Simulation summary

## the gas-phase ligand exchange HfF4 + SiCl(CH3)3 → HfClF3 + SiF(CH3)3
ωB97X-D3(BJ) results
bond length r(Hf–F) (reactant 1, reacting bond): 1.90 angstrom
Hf–F Mayer bond order in the first reactant (reacting bond): 0.98
Hirshfeld partial charge on the Hf atom of the first reactant: 1.07 e
length of the reacting Si–Cl bond in the second reactant: 2.08 angstrom
Mayer bond index for the Si-Cl bond that reacts in the second reactant: 1.09
Si Hirshfeld charge (reactant 2): 0.39 e